Computed values

Crystal	Space group	Theory	Formation energy [eV per atom]
Al3PN2	I-4m2	PBEsol	-0.96
YScAl2N4	P4mm, No. 99	r2SCAN	-1.57
ZrGa2-type TiAl2	-	SevenNet-0 (machine-learned potential)	-0.47
RuW2MoC4	Pmm2, No. 25	PBEsol	-0.05
LuHgSn	F-43m	LDA	-0.33
CuNi2Si	Fm-3m	PBEsol	-0.41
LaCdGe	P63mc	r2SCAN	-0.64
hexagonal ReB2	P63/mmc	PBE	-0.43